Simulation summary

a near-interface As dangling bond with one As, one Ga and one In neighbour and Se substituted on the As site, for Al2O3 on As-terminated In0.5Ga0.5As(001) (0.9 Å into the In0.5Ga0.5As from interface 1, the upper As-terminated (001) face of In0.5Ga0.5As against Al2O3) was studied in TASK (remark: one site in one model; shallow levels aren't counted; includes a wider rearrangement of the stack), where its stable charge with the Fermi level at the VBM of In0.5Ga0.5As equals 0.00 e and its stable charge with the Fermi level at the CBM of In0.5Ga0.5As equals -2 e.